First-principles data

WSeTe, two-dimensional crystal / DFT-PBE (remark: doubtful) / CBM depth below vacuum: 3.24 eV
SnSiO4 (space group P21/c), (010) surface, 6.8 Å film / DFT-PBEsol / CBM depth below vacuum: 5.90 eV
TiRuO4 (space group Cmmm), (100) surface, 6.5 Å film / r2SCAN+D3(BJ) / CBM depth below vacuum: 5.72 eV
GaAl4P2Sb3 (space group R3m), (11-20) surface, 4.2 Å film / PBE+D3 / CBM depth below vacuum: 3.54 eV
Pb3SnI8, two-dimensional crystal / DFT-PBEsol / CBM depth below vacuum: 3.87 eV
(11-20) rhombohedral Al2PAs surface (space group R3m, rhombohedral), d_slab = 5.9 Å / DFT-PBEsol / CBM depth below vacuum: 5.20 eV
BiSbSe2Te, neutral Bi antisite on the Te site (next to 4 Bi and 2 Sb) in a sheet, 20-atom simulation cell / DFT (LDA) / CBM depth below vacuum: 5.54 eV
quartz (SiO2) (space group P3_121, trigonal), (0001) face, d_slab = 7.3 Å / DFT-PBEsol / CBM depth below vacuum: 4.92 eV [experimental value: SiO2 (amorphous): electron affinity 0.9 eV (300 K, approximate)]
wurtzite MgO (space group P63mc), (11-20) surface, 8.3 Å film / DFT-PBEsol / CBM depth below vacuum: 2.52 eV [experimental value: MgO (Fm-3m): electron affinity 1 eV]
(11-20) trigonal GaAlNP surface (space group P3m1, trigonal), d_slab = 6.9 Å / DFT-PBEsol / CBM depth below vacuum: 3.76 eV
(1 0 0) tetragonal Ga4AlN5 surface (space group I-4, tetragonal), d_slab = 10.6 Å / DFT-PBEsol / CBM depth below vacuum: 5.70 eV
(11-20) hexagonal AgAlO2 surface (space group P6_3/mmc, hexagonal), d_slab = 5.8 Å / HSE06@PBE / CBM depth below vacuum: 3.46 eV
LiBiCl4 (space group C2/m), sheet, 1 layer / PBE0@PBE / CBM depth below vacuum: 3.93 eV
(11-20) hexagonal NbSiC2 surface (space group P6_3mc, hexagonal), d_slab = 6.4 Å / DFT-PBEsol / CBM depth below vacuum: 3.69 eV
MgZnF4 (space group Cmmm), (100) surface, 13.4 Å film / HSE06@PBE / CBM depth below vacuum: 4.26 eV
(0 1 0) monoclinic Ge2Sb2Te5 surface (space group Cm, monoclinic), d_slab = 12.2 Å / WC / CBM depth below vacuum: 3.98 eV